DFT results

Ti2HfCN2 (space group P-3m1) / SevenNet-l3i5 (machine-learned potential) / G_VRH: 142.6 GPa / Hill Young's modulus EH: 354.8 GPa / C11: 412.8 GPa / C12: 143.2 GPa / C13: 139.3 GPa / C33: 407.6 GPa
InGaSSe (space group R3m, #160) / PET-OMat-S+D3(BJ) (machine-learned potential) / G_VRH: 12.26 GPa / Hill Young's modulus EH: 32.01 GPa / C11: 73.00 GPa / C12: 20.73 GPa / C13: 8.15 GPa / C33: 40.66 GPa
Hg4Te3Se (space group P-43m) / PBE (remark: doubtful) / G_VRH: 10.72 GPa / Hill Young's modulus EH: 29.25 GPa / Voigt-Reuss-Hill Poisson ratio ν_VRH: 0.364 / polycrystalline P-wave velocity: 2.596 km s⁻¹ / polycrystalline transverse sound velocity: 1.200 km s⁻¹ / Debye temperature ΘD from the average sound velocity: 122.7 K
LiAgBi2I8 (space group C2/m) / PET-MAD-S 1.6+D3(BJ) (machine-learned potential) / G_VRH: 7.57 GPa / Hill Young's modulus EH: 19.39 GPa / max. Γ phonon freq. (computed cell): 208.4 1/cm / Voigt-Reuss-Hill Poisson ratio ν_VRH: 0.280 / polycrystalline P-wave velocity: 2.078 km s⁻¹ / polycrystalline transverse sound velocity: 1.148 km s⁻¹
BiSb3Se2Te4 (space group Pm, #6) / PET-OMAD-S+D3(BJ) (machine-learned potential) / G_VRH: 20.61 GPa / Hill Young's modulus EH: 53.93 GPa
TiSiN2O (space group Cc, #9) / SevenNet-l3i5 (machine-learned potential) / G_VRH: 42.52 GPa / Hill Young's modulus EH: 113.7 GPa / Voigt-Reuss-Hill Poisson ratio ν_VRH: 0.337 / polycrystalline P-wave velocity: 7.911 km s⁻¹ / polycrystalline transverse sound velocity: 3.923 km s⁻¹ / Debye temperature ΘD from the average sound velocity: 538.5 K
CdZnCl4 (space group P2/m, #10) / PBE+D3(BJ) / G_VRH: 10.94 GPa / Hill Young's modulus EH: 28.25 GPa
SiCO4 (space group C2221) / MACE-MPA-0 (machine-learned potential) / G_VRH: 61.80 GPa / Hill Young's modulus EH: 134.0 GPa / max. Γ phonon freq. (computed cell): 1184 1/cm / ΔE_mix vs. P41212 SiO2 and P41212 CO2: 29.31 meV atom⁻¹ / Voigt-Reuss-Hill Poisson ratio ν_VRH: 0.084 / polycrystalline P-wave velocity: 7.084 km s⁻¹
ZnHfO3 (space group R3c) / MACE-MPA-0 (machine-learned potential) (remark: doubtful) / G_VRH: 86.80 GPa / Hill Young's modulus EH: 225.4 GPa / C11: 348.5 GPa / C12: 169.3 GPa / C13: 122.6 GPa / C33: 219.7 GPa
TaNbO3 (space group Cm, #8) / PET-MAD-S 1.6 (machine-learned potential) / G_VRH: 103.7 GPa / Hill Young's modulus EH: 263.2 GPa / Voigt-Reuss-Hill Poisson ratio ν_VRH: 0.269 / polycrystalline P-wave velocity: 5.935 km s⁻¹ / polycrystalline transverse sound velocity: 3.338 km s⁻¹ / Debye temperature ΘD from the average sound velocity: 490.1 K
Sr2CaMgC4O12 (space group Pm, #6) / SevenNet-l3i5 (machine-learned potential) / G_VRH: 24.51 GPa / Hill Young's modulus EH: 65.56 GPa / max. Γ phonon freq. (computed cell): 1556 1/cm / ΔE_mix vs. Pmc21 SrCaC2O6 and Pmc21 SrMgC2O6: -6.818 meV atom⁻¹ / Voigt-Reuss-Hill Poisson ratio ν_VRH: 0.338 / polycrystalline P-wave velocity: 5.524 km s⁻¹
GaSc2SbSeTe5 (space group Pm, #6) / SevenNet-0 (machine-learned potential) / G_VRH: 6.18 GPa / Hill Young's modulus EH: 15.20 GPa / max. Γ phonon freq. (computed cell): 199.6 1/cm / Voigt-Reuss-Hill Poisson ratio ν_VRH: 0.229 / polycrystalline P-wave velocity: 1.843 km s⁻¹ / polycrystalline transverse sound velocity: 1.093 km s⁻¹
Y4PN3 (space group Pm-3m, #221) / PBE / G_VRH: 95.77 GPa / Hill Young's modulus EH: 229.1 GPa / max. Γ phonon freq. (computed cell): 401.2 1/cm / Voigt-Reuss-Hill Poisson ratio ν_VRH: 0.196 / polycrystalline P-wave velocity: 6.941 km s⁻¹ / polycrystalline transverse sound velocity: 4.269 km s⁻¹
W2GeSi3 (space group Amm2, #38) / PET-OMat-S (machine-learned potential) / G_VRH: 147.1 GPa / Hill Young's modulus EH: 355.2 GPa
Li2CdSiO4 (space group C222_1, #20) / MACE-MPA-0+D3(BJ) (machine-learned potential) / G_VRH: 32.77 GPa / Hill Young's modulus EH: 86.50 GPa / max. Γ phonon freq. (computed cell): 883.0 1/cm
Ti2N2O (space group Cc, #9) / MACE-MPA-0 (machine-learned potential) / G_VRH: 90.81 GPa / Hill Young's modulus EH: 236.7 GPa / Voigt-Reuss-Hill Poisson ratio ν_VRH: 0.303 / polycrystalline P-wave velocity: 8.595 km s⁻¹ / polycrystalline transverse sound velocity: 4.566 km s⁻¹ / Debye temperature ΘD from the average sound velocity: 690.3 K
GaAlTe2 (space group P3m1, #156) / PET-MAD-S 1.6+D3(BJ) (machine-learned potential) / G_VRH: 16.23 GPa / Hill Young's modulus EH: 39.88 GPa / C11: 75.36 GPa / C12: 19.90 GPa / C13: 7.85 GPa / C33: 27.88 GPa
Cd4Hg4TeS3Se4 (space group R3m, #160) / Stillinger-Weber (force field) / G_VRH: 25.71 GPa / Hill Young's modulus EH: 66.65 GPa / C11: 91.05 GPa / C12: 36.81 GPa / C13: 34.75 GPa / C33: 95.84 GPa
TaNb5N6 (space group P-6, #174) / MACE-MPA-0 (machine-learned potential) / G_VRH: 99.97 GPa / Hill Young's modulus EH: 272.3 GPa / max. Γ phonon freq. (computed cell): 581.7 1/cm / ΔE_mix vs. P-62m TaN and P-62m NbN: -6.050 meV atom⁻¹
Fe3NiAs2 (space group Pmn2_1, #31) / MACE-MPA-0 (machine-learned potential) / G_VRH: 37.61 GPa / Hill Young's modulus EH: 102.8 GPa / max. Γ phonon freq. (computed cell): 273.6 1/cm / Voigt-Reuss-Hill Poisson ratio ν_VRH: 0.367 / polycrystalline P-wave velocity: 4.668 km s⁻¹ / polycrystalline transverse sound velocity: 2.142 km s⁻¹
Cd12Se9Te2S (space group Cm) / Stillinger-Weber (force field) / G_VRH: 29.43 GPa / Hill Young's modulus EH: 74.28 GPa / max. Γ phonon freq. (computed cell): 345.4 1/cm / ΔE_mix vs. Cm Cd4Se3Te and Cm Cd4Se3S: -0.994 meV atom⁻¹ / Voigt-Reuss-Hill Poisson ratio ν_VRH: 0.262 / polycrystalline P-wave velocity: 3.996 km s⁻¹
CsLaNF (space group R3m, #160) / RPBE / G_VRH: 21.15 GPa / Hill Young's modulus EH: 54.89 GPa / C11: 96.19 GPa / C12: 39.60 GPa / C13: 18.56 GPa
Co2NiRuSi8 (space group P4/mmm, #123) / PET-OMat-S (machine-learned potential) / G_VRH: 55.75 GPa / Hill Young's modulus EH: 150.1 GPa / max. Γ phonon freq. (computed cell): 400.1 1/cm / ΔE_mix vs. Pm-3m Ni3RuSi8 and Pm-3m Co3RuSi8: -9.203 meV atom⁻¹ / Voigt-Reuss-Hill Poisson ratio ν_VRH: 0.346 / polycrystalline P-wave velocity: 6.806 km s⁻¹
Ca2SnP2Cl2 (space group Pm, #6) / PET-OMat-S (machine-learned potential) / G_VRH: 12.98 GPa / Hill Young's modulus EH: 34.25 GPa
Ge4TeSe3 (space group R3m, #160) / LDA / G_VRH: 33.06 GPa / Hill Young's modulus EH: 81.15 GPa / C11: 115.0 GPa / C12: 27.78 GPa / C13: 31.36 GPa / C33: 57.61 GPa
LaYTa2O8 (space group C2, #5) / MACE-MPA-0 (machine-learned potential) / G_VRH: 61.22 GPa / Hill Young's modulus EH: 160.0 GPa / max. Γ phonon freq. (computed cell): 773.9 1/cm / Voigt-Reuss-Hill Poisson ratio ν_VRH: 0.307 / polycrystalline P-wave velocity: 5.434 km s⁻¹ / polycrystalline transverse sound velocity: 2.868 km s⁻¹
HfSnO4 (space group C2/m) / SevenNet-l3i5 (machine-learned potential) / G_VRH: 44.70 GPa / Hill Young's modulus EH: 123.0 GPa / Voigt-Reuss-Hill Poisson ratio ν_VRH: 0.375 / polycrystalline P-wave velocity: 5.639 km s⁻¹ / polycrystalline transverse sound velocity: 2.520 km s⁻¹ / Debye temperature ΘD from the average sound velocity: 349.5 K
Ru2PSb (space group Pmn21) / MACE-MPA-0 (machine-learned potential) / G_VRH: 62.60 GPa / Hill Young's modulus EH: 166.1 GPa
Nb2AsP (space group Imm2, #44) / PET-OMat-S (machine-learned potential) / G_VRH: 95.44 GPa / Hill Young's modulus EH: 241.6 GPa / Voigt-Reuss-Hill Poisson ratio ν_VRH: 0.266 / polycrystalline P-wave velocity: 6.486 km s⁻¹ / polycrystalline transverse sound velocity: 3.663 km s⁻¹ / Debye temperature ΘD from the average sound velocity: 471.5 K
Cd2HgS2Te (space group P3m1) / PET-MAD-S 1.6 (machine-learned potential) / G_VRH: 14.90 GPa / Hill Young's modulus EH: 40.47 GPa / C11: 71.88 GPa / C12: 36.97 GPa / C13: 32.54 GPa / C33: 78.93 GPa
Cu2Ti3CrS8 (space group R-3m) / SevenNet-0 (machine-learned potential) / G_VRH: 31.42 GPa / Hill Young's modulus EH: 84.47 GPa / max. Γ phonon freq. (computed cell): 390.3 1/cm / ΔE_mix vs. Fd-3m CuTi2S4 and Fd-3m CuCr2S4: -4.540 meV atom⁻¹
Zn5S4Se (space group Imm2, #44) / PET-MAD-S 1.6 (machine-learned potential) / G_VRH: 33.43 GPa / Hill Young's modulus EH: 86.86 GPa / max. Γ phonon freq. (computed cell): 332.1 1/cm / Voigt-Reuss-Hill Poisson ratio ν_VRH: 0.299 / polycrystalline P-wave velocity: 5.153 km s⁻¹ / polycrystalline transverse sound velocity: 2.758 km s⁻¹